Al4MnBa (Pmma) was studied in DFT-r2SCAN, where its shear modulus equals 37.5 GPa, its Young's modulus equals 89.4 GPa, its Poisson ratio equals 0.19, its density equals 3.82 g/cm³, its hydrostatic bulk modulus equals 46.9 GPa and its universal anisotropy index equals 0.44.